Simulation summary

Calculations on BiCl3 adsorbed on α-cristobalite SiO2(101) with 4.9 single silanols per nm² (coverage 0.61 per nm², intact) with RPBE-D3//r2SCAN+rVV10 (remark: the same calculation in r2SCAN+rVV10 missed its lab check) yield an adsorption energy (negative if bound) of -0.76 eV.